Task: estimate the r²SCAN result for Zr substituting for Sc (8-fold site) in Sc5Si3 (P63/mcm) (1 in 30).
Answer: density of states within about 0.4 eV of the Fermi level 0.618 states/eV per atom

Q: What does LDA give for a Se substitutional on S (Se_S) in GeS2 (No. 122) (on 1 of 32 sublattice sites)?
A: The calculated widest gap near the Fermi level is 2.474 eV and the calculated gap between filled and empty levels is 2.474 eV.
Experimentally, undoped GeS2 (amorphous, glass) has an optical gap of 3.2 eV (approximate).

Q: What does PET-MAD-S 1.6 (machine-learned potential) give for Rh2PdZn3 (No. 123)?
A: The formation energy is -0.5 eV/atom.

Q: What does GGA-PBEsol give for an Al substitutional on As (Al_As) (site 2 of 2) in Cs2Mo3As3 (No. 187) (on 1 of 12 sublattice sites)?
A: The density of states within about 0.4 eV of the Fermi level is 0.567 states/eV per atom.

Task: estimate the r²SCAN result for hexagonal WN (No. 187).
Answer: density of states within about 0.4 eV of the Fermi level 0.508 states/eV per atom

Q: What does HSEsol give for the (001) face of GdNbO4 (No. 88) (8.3 Å thick film)?
A: The ionization potential is 8.2 eV.

Task: estimate the SevenNet-0 (machine-learned potential) result for Sr2NbN3 (No. 15).
Answer: formation energy -1.1 eV/atom

Q: What does PBEsol+D3(BJ) give for N substituting for O (site 4 of 5) in LiC2H3O5 (P1) (1 in 20)?
A: The net spin moment of the cell is 1 μB and the largest spin moment on one atom is 0.334 μB.